* Ag$_2$CdO$_4$ [I4$_1$/amd]: r²SCAN shifted to the HSE06 gap zero-frequency electronic refractive index 2.49, high-frequency relative permittivity 6.20, optical constant n at 589 nm 2.82, optical birefringence (λ → ∞) 0.754, birefringence at a wavelength of 589 nm 0.892, direct absorption onset at α = 1 μm⁻¹ 2.36 eV
* NaAc$_2$WO$_6$ [R$\bar{3}$]: r²SCAN+U electron density-of-states effective mass 4.0 mₑ, CB effective density of states at 300 K 2e+20 cm⁻³, energy offset of the next same-spin conduction band 0.17 eV, E$_{CBM}$(opposite spin) − E$_{CBM}$ 0.37 eV, hole effective mass 12 mₑ, valence band DOS mass 12 mₑ
* Mg$_2$CoV$_2$O$_8$ [Cmce]: r²SCAN+U shear modulus μ 67.3 GPa, Young's modulus E 171 GPa, Poisson coefficient 0.27, D$_{calc}$ 3.91 g cm⁻³, bulk modulus −V(∂P/∂V) 124 GPa, universal anisotropy index A^U 0.06
* C$_9$H$_5$N [P$\bar{1}$]: r²SCAN+rVV10 formation energy per atom 0.33 eV per atom